Simulation summary

We ran r²SCAN+U on Ba$_2$MnTiO$_6$ in No. 225 and found that its mean atomic volume is 12.3 Å^3/atom.